formula, space group, system, method, result, expt.
Y₅Au₂, C2/c, -, DFT (r2SCAN), shear modulus 24 GPa; Young's modulus 64 GPa, -
cadmium diphosphide, P6₃/mmc, NSP calculation, optB86b-vdW, density 4.50 g/cm³; states at Fermi level 0.111 per eV per atom, "CdP2 (α, Pna21): density 4.19 g/cm³ (single crystal, directly measured density)"